Simulation summary

formula & symmetry & functional & remark & result & lab value \\
\hline
anatase (TiO2) & - & vdW-DF3-opt2 & - & density 3.87 g/cc & density 3.84 g/cm³ (anatase) \\
Ge3N4 & I-43d, no. 220 & GGA-PBEsol & - & maximum eigenvalue of the hole effective-mass tensor 1.84 m₀; DOS effective mass md* for holes 23.38 m₀; energy separation between the highest and second-highest valence bands at the VBM k-point 0.62 eV; closest approach in energy of the top valence band to the next lower band around the VBM 0.00 eV & - \\
SrAs & P-62m, no. 189 & r²SCAN+rVV10 with independent particles and r²SCAN+rVV10's gap, where absorption reaches 1 per μm & by direct transitions alone, 1.27 eV above the indirect gap & photon energy at which the absorption coefficient reaches 1 μm⁻¹ 1.58 eV & - \\
K2SiO3 & Cmcm & r²SCAN+rVV10 & - & lowest optical phonon frequency ω_opt(Γ) 82 cm-1; ω_max(Γ) with LO–TO splitting 1098 cm-1 & - \\
InTi4N3 & P63/mmc, no. 194 & GGA-PBEsol & - & magnetic moment per atom 0.0 μB/atom & - \\
HfIrSn4 & P4/nbm, no. 125 & GGA-PBEsol & - & average volume per atom 22 Å3/atom & - \\
Sc3AlBr3 & Pm-3m, no. 221 & r²SCAN & - & resistivity ρ at 300 K 31 μΩ·cm & - \\
Ti3CSb & Cmcm, no. 63 & GGA-PBEsol & - & density 6.19 g/cc; DOS at the Fermi level 0.60 per eV per atom & - \\
YP12I3 & P-1, no. 2 & r²SCAN+rVV10 & - & mh* along the lightest direction 0.15 m₀; DOS effective mass md* for holes 1.12 m₀; energy separation between the highest and second-highest valence bands at the VBM k-point 0.68 eV; closest approach in energy of the top valence band to the next lower band around the VBM 0.62 eV; abs(Ev↑ − Ev↓) 0.00 eV; larger of the average electron and hole effective masses 0.41 m₀ & - \\
Sr3SnSe4 & R3m & r²SCAN+rVV10 & - & average volume per atom 30 Å3/atom & - \\
PaB12 & Fm-3m, no. 225 & r²SCAN & - & magnetic moment per atom 0.0 μB/atom & - \\
LiCeGe & P-62m, no. 189 & r²SCAN & - & ΔEf -0.7 eV atom⁻¹ & - \\
GaAlSb2 & R3m, no. 160 & r²SCAN+rVV10 & - & lowest principal lattice thermal conductivity at 300 K from the phonon Boltzmann equation with r2SCAN force constants 37.73 W/mK; mean relative phonon linewidth at 300 K (BTE, r2SCAN) 0.4 %; highest-to-lowest directional ratio of lattice thermal conductivity κl at 300 K obtained by solving the BTE with r2SCAN force constants 1.09; thermal-conductivity-weighted median phonon mean free path at 300 K from r2SCAN BTE calculations 817.3 nm; lattice contribution to the thermal conductivity at 300 K (directional average, single isotope per element, r2SCAN + BTE) 40.93 W/mK; κL along the highest-κ direction at 300 K (r2SCAN, BTE) 41.22 W/mK & - \\
Na4Ca(CN2)3 & Im-3m, no. 229 & r²SCAN & - & ΔEf -0.7 eV atom⁻¹ & - \\
KGeP & R3m, no. 160 & HSE & - & calculated bandgap energy 1.4 eV & - \\
Sm2VO4(PO4) & Pc, no. 7 & r²SCAN & - & incompressibility 124 GPa & - \\